DFT results

At the r2SCAN+rVV10 level, (Y, Ti)-codoped HfO2 in the antipolar Pbca structure (12.5% and 6.25% cation substitution, respectively, with compensating vacancies at 3.12% of O sites) (stress-free, one quasi-random Hf26Y4Ti2O62 cell) shows a mean Bader charge on Y atoms of 2.25 e, a mean Bader charge on Hf atoms of 2.72 e, a mean Bader charge on Ti atoms of 2.30 e and a mean Bader charge on O atoms of -1.36 e.